Calculations on the rupture by the aqueous OH⁻ anion of the silicon-silicon bond in the Si(OSiH3)3-SiH3 cluster used to model silicon covered by its native oxide (plus 3 explicit H2O, etchant conc. 1 M, proceeding associatively) with r²SCAN-D4/SMD//B3LYP-D4 (remark: this method missed its lab check) yield a Gibbs energy barrier at 25 °C (largest rise from the reactants or any minimum reached first) of 38.3 kJ/mol and a log10 of the Eyring rate per bond in s⁻¹ (25 °C, 1 mol/L of etchant) of 6.1. With ωB97M-V/SMD//B3LYP-D4, we obtain for the aqueous cleavage of the Si-H bond of SiH(SiH3)2-H (a cluster model of silicon) by H3PO4 (3 further explicit waters, etchant at 1 mol/L, direct path with no adduct) (remark: this method missed its lab check) a Gibbs energy barrier at 25 °C (largest rise from the reactants or any minimum reached first) of 113.0 kJ/mol, a log10 of the Eyring rate per bond in s⁻¹ (25 °C, 1 mol/L of etchant) of -7.0 and a log10 of the second-order Eyring rate constant per bond in L mol⁻¹ s⁻¹ (25 °C, dilute limit) of -7.0. Calculations on the Si(OH)F2-H + CH3CO3H reaction (Si–H oxidation, aqueous) (explicit solvation by 3 extra H2O, etchant conc. 1 M, nonconcerted oxidation, alternate mechanism to the lowest found) with PBE0-D3(BJ)/SMD//B3LYP-D4 (remark: this method missed its lab check) yield a Gibbs energy barrier at 25 °C (largest rise from the reactants or any minimum reached first) of 62.5 kJ/mol. Calculations on Ge–Sn bond cleavage in GeH2(OH)-SnH3 (a cluster model of GeSn) by HF in aqueous solution (3 additional explicit water molecules, 1 M etchant, associative pathway, not the lowest path found) with LC-ωPBE-D3(BJ)/SMD//B3LYP-D4 (remark: this method missed its lab check; rough, as a constrained structure stands in for a saddle) yield a Gibbs energy barrier at 25 °C (largest rise from the reactants or any minimum reached first) of 134.9 kJ/mol. Calculations on the breaking of the silicon-silicon bond in SiF3-SiH3 (a molecular model of silicon) by the OH⁻ ion in water (3 additional explicit water molecules, 1 M etchant, associative pathway, not the lowest path found) with ωB97M-V/SMD//B3LYP-D4 (remark: this method missed its lab check; rough, as a constrained structure stands in for a saddle) yield a Gibbs energy barrier at 25 °C (largest rise from the reactants or any minimum reached first) of 75.9 kJ/mol. With LC-ωPBE-D3(BJ)/SMD//B3LYP-D4, we obtain for hydrolysis of the Ge–Ge bond in the SiGe cluster model GeH(GeH3)(SiH3)-GeH3 in aqueous solution (3 additional explicit water molecules, pure water, direct pathway without an adduct, not the lowest path found) (remark: this method missed its lab check; rough, as a constrained structure stands in for a saddle; ωB97M-V's barriers for Ge and SiGe are far above those from measured etch rates) a Gibbs energy barrier at 25 °C (largest rise from the reactants or any minimum reached first) of 190.1 kJ/mol. Calculations on the aqueous cleavage of the Si-H bond of SiH(SiH3)2-H (a cluster model of silicon) by HF with HCl (adduct-free direct pathway, 1 M etchant as a preformed complex, 3 added explicit waters) with ωB97M-V/C-PCM//B3LYP-D4 (remark: this method missed its lab check) yield a Gibbs energy barrier at 25 °C (largest rise from the reactants or any minimum reached first) of 104.6 kJ/mol and a log10 of the Eyring rate per bond in s⁻¹ (25 °C, 1 mol/L of preassociated etchant) of -5.5. Calculations on Si–F hydrolysis of SiH3-F (aqueous, HF-assisted) (plus 3 explicit H2O, etchant conc. 1 M, proceeding associatively) with LC-ωPBE-D3(BJ)/SMD//B3LYP-D4 (remark: this method missed its lab check) yield a Gibbs energy barrier at 25 °C (largest rise from the reactants or any minimum reached first) of 59.8 kJ/mol and a log10 of the Eyring rate per bond in s⁻¹ (25 °C, 1 mol/L of etchant) of 2.3. With LC-ωPBE-D3(BJ)/SMD//B3LYP-D4, we obtain for the oxidation of the Ge-Si bond in the SiGe cluster model Ge(GeH3)2(OH)-SiH3 by aqueous peracetic acid (3 additional explicit water molecules, 1 M etchant, stepwise oxidation) (remark: this method missed its lab check; the vibrations don't confirm a saddle; ωB97M-V's barriers for Ge and SiGe are far above those from measured etch rates) a Gibbs energy barrier at 25 °C (largest rise from the reactants or any minimum reached first) of 87.3 kJ/mol and a log10 of the Eyring rate per bond in s⁻¹ (25 °C, 1 mol/L of etchant) of -2.5. Calculations on the aqueous cleavage of the Si-O bond of Si(OH)2(O⁻)-OSiH3 (a cluster model of SiO2 in an alkali) by water (microsolvated by 3 additional waters, in pure water, associative channel) with ωB97M-V/C-PCM//B3LYP-D4 (remark: this method missed its lab check) yield a Gibbs energy barrier at 25 °C (largest rise from the reactants or any minimum reached first) of 49.4 kJ/mol and a log10 of the Eyring rate per bond in s⁻¹ (25 °C, in pure water) of 4.1. Calculations on the hydrolytic cleavage of the Si-C bond in aqueous Si(OSiH3)(OH)2-CH3 (a cluster representing a low-k OSG dielectric) (3 further explicit waters, in pure water, a second alternative to the lowest path found, dissociative path) with r²SCAN-D4/SMD//B3LYP-D4 (remark: this method missed its lab check; rough, as a constrained structure stands in for a saddle) yield a Gibbs energy barrier at 25 °C (largest rise from the reactants or any minimum reached first) of 186.3 kJ/mol. Calculations on the aqueous reaction Si(NH2)3-NHSiH3 + HF + CH3COOH (Si–N cleavage, silicon nitride cluster model) (microsolvated by 3 additional H2O, c(preassociated etchant) = 1 mol/L, competing associative path, not the lowest path found) with ωB97M-V/SMD//B3LYP-D4 (remark: this method missed its lab check; ωB97M-V's Si-N barriers are far below those from measured etch rates) yield a Gibbs energy barrier at 25 °C (largest rise from the reactants or any minimum reached first) of 52.8 kJ/mol. With PBE0-D3(BJ)/SMD//B3LYP-D4, we obtain for HF-induced Ge-H cleavage in GeH(GeH3)2-H (Ge cluster model, aqueous) (3 extra explicit H2O, [etchant] = 1 M, direct route, no adduct) (remark: this method missed its lab check; ωB97M-V's barriers for Ge and SiGe are far above those from measured etch rates) a Gibbs energy barrier at 25 °C (largest rise from the reactants or any minimum reached first) of 141.1 kJ/mol and a log10 of the Eyring rate per bond in s⁻¹ (25 °C, 1 mol/L of etchant) of -11.9. With ωB97M-V/C-PCM//B3LYP-D4, we obtain for low-k OSG hydrolysis in water with HF assisting (cluster Si(OSiH3)2(CH3)-OSiH3, Si-O bond broken) (3 extra explicit H2O, [etchant] = 1 M, direct route, no adduct) (remark: this method missed its lab check) a Gibbs energy barrier at 25 °C (largest rise from the reactants or any minimum reached first) of 114.5 kJ/mol and a log10 of the Eyring rate per bond in s⁻¹ (25 °C, 1 mol/L of etchant) of -7.3. With PBE0-D3(BJ)/SMD//B3LYP-D4, we obtain for the wet-etch step in which aqueous HF cleaves the Si-Si bond of the Si(SiH3)(SnH3)(OH)-SiH3 cluster representing SiGeSn (plus 3 explicit H2O, etchant conc. 1 M, proceeding associatively) (remark: this method missed its lab check; a structure keeps a stray imaginary mode) a Gibbs energy barrier at 25 °C (largest rise from the reactants or any minimum reached first) of 98.2 kJ/mol and a log10 of the Eyring rate per bond in s⁻¹ (25 °C, 1 mol/L of etchant) of -4.4. With r²SCAN-D4/SMD//B3LYP-D4, we obtain for Ge–O bond cleavage in GeF3-OGe(OH)3 (a cluster model of GeO2) by H3PO4 in aqueous solution (plus 3 explicit H2O, etchant conc. 1 M, proceeding associatively) (remark: this method missed its lab check) a Gibbs energy barrier at 25 °C (largest rise from the reactants or any minimum reached first) of 46.1 kJ/mol and a log10 of the Eyring rate per bond in s⁻¹ (25 °C, 1 mol/L of etchant) of 4.7. Calculations on the reaction of H3O⁺(aq) with the low-k SiOCH model cluster Si(OH)3-CH3 that hydrolyzes the Si–C bond (1 M etchant, 3 more waters treated explicitly, direct channel with no intermediate adduct, distinct from the lowest-lying path found) with LC-ωPBE-D3(BJ)/SMD//B3LYP-D4 (remark: this method missed its lab check; probably too high, as the hydronium must stay beside the bond) yield a Gibbs energy barrier at 25 °C (largest rise from the reactants or any minimum reached first) of 188.7 kJ/mol. Calculations on the Al-O bond-breaking reaction in wet etching of Al silicate by aqueous NH3 (cluster model Al(OH)2(H2O)-OSi(OH)3) (with 3 extra explicit water molecules and 1 M etchant, route where the new group first attaches to the metal) with PBE0-D3(BJ)/SMD//B3LYP-D4 (remark: this method missed its lab check; the metal has fewer neighbors than in many solids, so may react far more easily than its film; the metal may hold too few waters; ωB97M-V's barriers on metals are below measured ones; forms with a further bridge, which can be much lower, were left out) yield a Gibbs energy barrier at 25 °C (largest rise from the reactants or any minimum reached first) of 56.8 kJ/mol and a log10 of the Eyring rate per bond in s⁻¹ (25 °C, 1 mol/L of etchant) of 2.8. Calculations on the aqueous cleavage of the Si-Si bond of SiH2(OH)-Si(OH)3 (a cluster model of silicon) by F⁻ (3 further explicit waters, etchant at 1 mol/L, associative path) with ωB97M-V/C-PCM//B3LYP-D4 (remark: this method missed its lab check) yield a Gibbs energy barrier at 25 °C (largest rise from the reactants or any minimum reached first) of 56.4 kJ/mol and a log10 of the Eyring rate per bond in s⁻¹ (25 °C, 1 mol/L of etchant) of 2.9. With r²SCAN-D4/SMD//B3LYP-D4, we obtain for the aqueous cleavage of the Hf-N bond of Hf(NH2)3-NHHf(NH2)3 (a cluster model of a nitrogen-rich nitride of Hf) by F⁻ (3 additional explicit water molecules, 1 M etchant, alternative to the lowest pathway found, incoming group binds to the metal first) (remark: this method missed its lab check; the metal has fewer neighbors than in many solids, so may react far more easily than its film; the metal may hold too few waters; ωB97M-V's barriers on metals are below measured ones; forms with a further bridge, which can be much lower, were left out) a Gibbs energy barrier at 25 °C (largest rise from the reactants or any minimum reached first) of 28.3 kJ/mol. Calculations on aqueous-phase Ge–O bond scission by HF + H3O⁺ in the GeO2 model cluster Ge(OH)3-OGeH3 (3 further explicit waters, etchant at 1 mol/L, its parts already together, a second alternative to the lowest path found, associative path) with PBE0-D3(BJ)/SMD//B3LYP-D4 (remark: this method missed its lab check) yield a Gibbs energy barrier at 25 °C (largest rise from the reactants or any minimum reached first) of 41.4 kJ/mol. With ωB97M-V/SMD//B3LYP-D4, we obtain for Si–N bond cleavage in Si(OH)3-N(CH3)2 (a cluster model of SiCN) by H3PO4 in aqueous solution (plus 3 explicit H2O, etchant conc. 1 M, proceeding associatively) (remark: this method missed its lab check; ωB97M-V's Si-N barriers are far below those from measured etch rates) a Gibbs energy barrier at 25 °C (largest rise from the reactants or any minimum reached first) of 29.5 kJ/mol and a log10 of the Eyring rate per bond in s⁻¹ (25 °C, 1 mol/L of etchant) of 7.6. Calculations on hydrolytic Si–N scission by liquid H2O in a Si(NH2)2F-NHSiH3 cluster representing silicon nitride (1 further explicit water, in pure water, an alternative to the lowest path found, associative path) with PBE0-D3(BJ)/SMD//B3LYP-D4 (remark: this method missed its lab check; ωB97M-V's Si-N barriers are far below those from measured etch rates) yield a Gibbs energy barrier at 25 °C (largest rise from the reactants or any minimum reached first) of 67.0 kJ/mol. With ωB97M-V/SMD//B3LYP-D4, we obtain for Zr–O bond cleavage in ZrF3-OZr(OH)3 (a cluster model of ZrO2) by HF in aqueous solution (3 additional explicit water molecules, 1 M etchant, alternative to the lowest pathway found, incoming group binds to the metal first) (remark: this method missed its lab check; the metal has fewer neighbors than in many solids, so may react far more easily than its film; the metal may hold too few waters; ωB97M-V's barriers on metals are below measured ones; forms with a further bridge, which can be much lower, were left out) a Gibbs energy barrier at 25 °C (largest rise from the reactants or any minimum reached first) of 67.5 kJ/mol. With ωB97M-V/SMD//B3LYP-D4, we obtain for the aqueous cleavage of the B-N bond of B(OH)2-NHB(NH2)2 (a cluster model of boron nitride) by water (helped by H3PO4) (3 additional explicit water molecules, 1 M etchant, associative pathway, not the lowest path found) (remark: this method missed its lab check) a Gibbs energy barrier at 25 °C (largest rise from the reactants or any minimum reached first) of 45.5 kJ/mol. With PBE0-D3(BJ)/SMD//B3LYP-D4, we obtain for the breaking of the silicon-silicon bond in SiH2F-SiH3 (a molecular model of silicon) by the HF2⁻ ion in water (3 additional explicit water molecules, 1 M etchant, associative pathway, not the lowest path found) (remark: this method missed its lab check; rough, as a constrained structure stands in for a saddle) a Gibbs energy barrier at 25 °C (largest rise from the reactants or any minimum reached first) of 74.7 kJ/mol. With ωB97M-V/C-PCM//B3LYP-D4, we obtain for the aqueous cleavage of the Si-Si bond of SiH2(OH)-SiH2CH3 (a cluster model of carbon-doped silicon) by F⁻ (plus 3 explicit H2O, etchant conc. 1 M, proceeding associatively) (remark: this method missed its lab check) a Gibbs energy barrier at 25 °C (largest rise from the reactants or any minimum reached first) of 73.3 kJ/mol and a log10 of the Eyring rate per bond in s⁻¹ (25 °C, 1 mol/L of etchant) of 0.0. With ωB97M-V/C-PCM//B3LYP-D4, we obtain for Si–O bond cleavage in Si(OSiH3)2(OH)-OH (a cluster model of SiO2) by H3PO4 in aqueous solution (plus 3 explicit H2O, etchant conc. 1 M, proceeding associatively) (remark: this method missed its lab check) a Gibbs energy barrier at 25 °C (largest rise from the reactants or any minimum reached first) of 59.9 kJ/mol and a log10 of the Eyring rate per bond in s⁻¹ (25 °C, 1 mol/L of etchant) of 2.3. With ωB97M-V/C-PCM//B3LYP-D4, we obtain for the aqueous cleavage of the Ge-Ge bond of GeH(GeH3)(SiH3)-GeH3 (a cluster model of SiGe) by HF2⁻ (3 further explicit waters, etchant at 1 mol/L, direct path with no adduct) (remark: this method missed its lab check; ωB97M-V's barriers for Ge and SiGe are far above those from measured etch rates) a Gibbs energy barrier at 25 °C (largest rise from the reactants or any minimum reached first) of 158.4 kJ/mol and a log10 of the Eyring rate per bond in s⁻¹ (25 °C, 1 mol/L of etchant) of -15.0. With r²SCAN-D4/SMD//B3LYP-D4, we obtain for the aqueous cleavage of the Zn-O bond of Zn(OH)(H2O)2-OIn(OH)2(H2O) (a cluster model of an oxide of In, Ga, Zn or Sn, such as IGZO or ITO) by oxalic acid (3 additional explicit water molecules, 1 M etchant, alternative to the lowest pathway found, incoming group binds to the metal first) (remark: this method missed its lab check; the vibrations don't confirm a saddle; the metal has fewer neighbors than in many solids, so may react far more easily than its film; the metal may hold too few waters; ωB97M-V's barriers on metals are below measured ones; forms with a further bridge, which can be much lower, were left out) a Gibbs energy barrier at 25 °C (largest rise from the reactants or any minimum reached first) of 44.2 kJ/mol. With r²SCAN-D4/SMD//B3LYP-D4, we obtain for the aqueous cleavage of the Ti-N bond of Ti(OOH)(OH)2-NHTi(OH)3 (a cluster model of titanium nitride in peroxide) by H2O2 (keeping its O-O bond) (with 3 extra explicit water molecules and 1 M etchant, route where the new group first attaches to the metal) (remark: this method missed its lab check; the metal has fewer neighbors than in many solids, so may react far more easily than its film; the metal may hold too few waters; ωB97M-V's barriers on metals are below measured ones; forms with a further bridge, which can be much lower, were left out) a Gibbs energy barrier at 25 °C (largest rise from the reactants or any minimum reached first) of 61.4 kJ/mol and a log10 of the Eyring rate per bond in s⁻¹ (25 °C, 1 mol/L of etchant) of 2.0. With PBE0-D3(BJ)/SMD//B3LYP-D4, we obtain for the aqueous cleavage of the Si-H bond of SiH(SiH3)2-H (a cluster model of silicon) by OH⁻ (2 further explicit waters, etchant at 1 mol/L, associative path) (remark: this method missed its lab check; rough, as its top isn't a saddle) a Gibbs energy barrier at 25 °C (largest rise from the reactants or any minimum reached first) of 64.5 kJ/mol and a log10 of the Eyring rate per bond in s⁻¹ (25 °C, 1 mol/L of etchant) of 1.5.